Computed values

ZnO, Sn(Zn)–Mg(Zn) center, charge +1, spin 1/2, about Cs symmetry, nucleus: Mg with 4 O at 1.94 to 2.02 Å, part of the defect, 3.3 Å from the atom with the most spin; r2SCAN on HSE06 geometries (remark: probably depends on the cell's size; the isotropic part lacks core polarization); A_iso(²⁵Mg): -2.45 MHz; axial component b of the ²⁵Mg hyperfine tensor (A_∥ = A_iso + 2b): -0.07 MHz
GaN, Mg(Ga)–Al(Ga) center, charge 0, spin 1/2, about C1 symmetry, nucleus: Mg with 4 N at 2.04 to 2.05 Å, part of the defect, 2.05 Å from the atom with the most spin; PBEsol on HSE06 geometries (remark: may not be the lowest state of this charge; not fully relaxed; the cell is far too small for this state; not a gapped ground state in this method; the isotropic part lacks core polarization); A_iso(²⁵Mg): 0.90 MHz; axial component b of the ²⁵Mg hyperfine tensor (A_∥ = A_iso + 2b): -0.12 MHz
monoclinic HfO2 (space group P21/c), Nb(Hf)–Mg(Hf) center, charge 0, spin 1/2, about C1 symmetry, nucleus: Mg with 6 O at 2.10 to 2.23 Å, part of the defect, 2.17 Å from the atom with the most spin; r2SCAN on HSE06 geometries (remark: this charge is never the stable one; the isotropic part lacks core polarization); A_iso(²⁵Mg): 2.12 MHz; axial component b of the ²⁵Mg hyperfine tensor (A_∥ = A_iso + 2b): -0.20 MHz
MgO (space group Fm-3m), F on O's site next to interstitial H, charge +1, spin 1/2, about C3v symmetry, nucleus: Mg with 1 H at 2.00 Å and 6 O at 2.08 to 2.16 Å, 2.0 Å from the atom with the most spin; PBEsol on HSE06 geometries (remark: this charge is never the stable one; the isotropic part lacks core polarization); A_iso(²⁵Mg): 2.68 MHz; axial component b of the ²⁵Mg hyperfine tensor (A_∥ = A_iso + 2b): -0.22 MHz
cubic diamond (C), Sn(C)–Mg(C) center, charge +2, spin 1, about C3v symmetry, nucleus: Mg with 9 C at 1.82 to 2.05 Å and 1 Sn at 2.25 Å, part of the defect, 3.73 Å from the atom with the most spin; PBEsol on HSE06 geometries (remark: probably depends on the cell's size; the isotropic part lacks core polarization); A_iso(²⁵Mg): 0.68 MHz; axial component b of the ²⁵Mg hyperfine tensor (A_∥ = A_iso + 2b): 0.49 MHz
4H-SiC, Mg(Si)–F(C) center, 4H polytype, charge 0, spin 1/2, on the hexagonal site of C and the quasi-cubic site of Si, about C1 symmetry, nucleus: Mg with 1 F at 2.06 Å and 3 C at 2.06 to 2.07 Å, part of the defect, 3.26 Å from the atom with the most spin; HSE06 (remark: this charge is never the stable one; the isotropic part lacks core polarization); A_iso(²⁵Mg): -1.10 MHz; axial component b of the ²⁵Mg hyperfine tensor (A_∥ = A_iso + 2b): -0.59 MHz
β-Si3N4, Mg(Si)–B(Si) center, charge -2, spin 1/2, about Cs symmetry, nucleus: Mg with 4 N at 1.93 to 2.00 Å, part of the defect, 2.0 Å from the atom with the most spin; r2SCAN on HSE06 geometries (remark: the isotropic part lacks core polarization); A_iso(²⁵Mg): 3.53 MHz; axial component b of the ²⁵Mg hyperfine tensor (A_∥ = A_iso + 2b): -0.11 MHz
corundum (Al2O3), Mg(Al)–C(O) center, charge -1, spin 1, about C1 symmetry, nucleus: Mg with 5 O at 1.93 to 2.17 Å and 1 C at 2.20 Å, part of the defect, 2.2 Å from the atom with the most spin; PBEsol on HSE06 geometries (remark: the isotropic part lacks core polarization); A_iso(²⁵Mg): -6.63 MHz; axial component b of the ²⁵Mg hyperfine tensor (A_∥ = A_iso + 2b): -1.23 MHz